Calculated properties

clean GaAs(001)-(2×4)β2, reaction GaCl3(g) → GaCl2* + Cl* (dissociative adsorption; GaCl2 goes to the Ga atom and Cl to the As atom) at a threefold atom at the trench's edge and the dimer atom that it bears (bare Ga and bare As), 2.55 nm² supercell / RPBE//r²SCAN+rVV10 (remark: not checked against measurements; one fragment hasn't reached its own site; other bonds change too) / E(product) − E(separated reactants) 0.99 eV
TiCl3(ads) → TiCl2(ads) + Cl(ads) on C54-TiSi2(131) (Si/Ti termination, a < b < c) / r²SCAN+rVV10//rev-vdW-DF2 (remark: this method puts whole depositions too far uphill) / ΔE of reaction with adsorbates at infinite separation -0.11 eV
reaction Ru(tmm)(CO)3* → Ru(CH2C(CH)CH2)(CO)3* + H* on Ru(10-15), tmm: trimethylenemethane / optB88-vdW//rev-vdW-DF2 (remark: this method puts whole depositions too far uphill) / ΔE of reaction with adsorbates at infinite separation -0.62 eV
clean Mo(110) surface, reaction Mo(CO)6 → Mo(CO)5* + CO* at a full inhibitor layer of butanoic acid (bound by nPrCOOH → C4H7O* + O* + ½ H2; 3.9 per nm²), less one molecule per cell,, surface cell area 1.54 nm² / r²SCAN+rVV10 (remark: not checked against measurements) / energy of the adsorbed products relative to the separated reactants -1.44 eV
methylated a-SiO2 representing SiOCH, with surface densities of 2.8 nm⁻² for Si-CH3 and 1.4 nm⁻² for OH, reaction O-H* + RuCp2 → O-Ru(C5H5)* + CpH (RuCp2 = bis(cyclopentadienyl)ruthenium), surface cell area 1.45 nm² / r²SCAN+rVV10 (remark: not checked against measurements; one patch of a glass that a learned potential made; the slab may have a lower form) / energy of the adsorbed products relative to the separated reactants 0.45 eV / ΔE_rxn (separated reactants → separated products) 2.08 eV / energy cost of desorbing the volatile by-product 1.64 eV
the reaction SiClCH3* → CH3* + SiCl* on Si-terminated tetragonal MoSi2(112) / RPBE//rev-vdW-DF2 (remark: not checked against measurements; the surface itself rearranges) / ΔE of reaction with adsorbates at infinite separation -0.21 eV
surface reaction Rh(C2H4)2_ads → Rh(C2H4)_ads + C2H4_ads over Rh(211) / rev-vdW-DF2 (remark: this method puts whole depositions too far uphill; a pose with a barely broken bond is lower) / ΔE of reaction with adsorbates at infinite separation -0.41 eV
surface reaction CH2CH_ads → CH2_ads + CH_ads over Ir(211) / RPBE//rev-vdW-DF2 (remark: not checked against measurements) / ΔE of reaction with adsorbates at infinite separation -0.15 eV
the reaction CH3CH2OH* → CH2CH2OH* + H* on W(110) / r²SCAN+rVV10//rev-vdW-DF2 (remark: not checked against measurements) / ΔE of reaction with adsorbates at infinite separation -0.78 eV
otherwise clean Si(001)-2×1, strained by −3.0% in its plane, reaction GeH3* → GeH2* + H* (decomposition of an adsorbed fragment; the group's H moves to a surface Si atom that is two bonds from its site, and its Ge atom bonds to a surface Si atom that is bonded to its site) at the two atoms of one dimer (Si-GeH3 and Si-H), 2.22 nm² cell / rev-vdW-DF2//r²SCAN+rVV10 (remark: not checked against measurements; a bare dimer is flat rather than buckled in some state) / ΔE to the best-site product found -0.97 eV
the reaction Al(CH3CH(CH2)CH3)3Cl* → Al(CH3CH(CH2)CH3)2Cl* + CH3CH(CH2)CH3* on Al/Rh-terminated RhAl(110) / rev-vdW-DF2 (remark: this method puts whole depositions too far uphill; an adsorbate has partly split) / ΔE of reaction with adsorbates at infinite separation -1.00 eV
clean Cu(111) surface, reaction [C4H10O3P]* + MoCl5 → Cl* + [C4H10O3P]MoCl4* at a full inhibitor layer of butylphosphonic acid (bound by BuPO3H2 → PC4H10O3* + ½ H2; 5.4 per nm²), less one molecule per cell,, surface cell area 1.48 nm² / optB88-vdW//r²SCAN+rVV10 (remark: not checked against measurements; the reference layer relaxed to a lower form) / energy of the adsorbed products relative to the separated reactants -0.29 eV